Q: What does GGA-PBEsol give for Hf substituting for B in c-boron nitride (charge +1) (remark: from a small supercell, whose images affect the defect strongly)?
A: The interatomic separation r(Hf-N) for the 4 N atoms closest to Hf is 1.89 Å and the force constant k of the Hf–N stretch (4 nearest N atoms) is 31.9 eV/Å².